Computed values

an interstitial O2 molecule in amorphous In-Ga-Zn oxide (In:Ga:Zn = 2:1:3), at a site beside a void where it rests at charge 0 as a triplet O2 molecule, with O bonded to In at 2.63 Å, and O bonded to no metal | HSE06 (remark: a learned potential made the glass; not checked against measurements, and a related check on crystals missed; one site in one model) | transition level (0/-2) below E_c: 0.68 eV | acceptor level (0/-1) below E_c: 0.70 eV | double acceptor level (-1/-2) below E_c: 0.67 eV
nickel on the nitrogen site in freestanding monolayer h-BN | r2SCAN+rVV10 (remark: the conduction band edge is a weakly bound state; such values missed their lab check) | donor level (+1/0) below E_c: 3.65 eV | acceptor level (0/-1) below E_c: 0.74 eV
one N atom replacing one O atom in amorphous In-Ga-Zn oxide (In:Ga:Zn atomic ratio 2:1:2), in place of an O atom that was bonded to two Zn (1.93, 1.93 Å) and two In (2.16, 2.22 Å) | HSE06 (remark: a learned potential made the glass; not checked against measurements, and a related check on crystals missed; the RPA puts such levels lower in energy; one site in one model) | transition level (+1/-1) below E_c: 0.95 eV
F occupying the oxygen site in underdense a-InGaZnO4 (ρ = 5.24 g cm⁻³), at an O site with original bond lengths of 1.84 and 1.84 Å (Ga–O) and 2.04 Å (Zn–O) | HSE06 (remark: a learned potential made the glass; not checked against measurements; one site in one model; the ion has left its site, so it's more like an interstitial near a neutral vacancy) | transition level (+1/-1) below E_c: -0.46 eV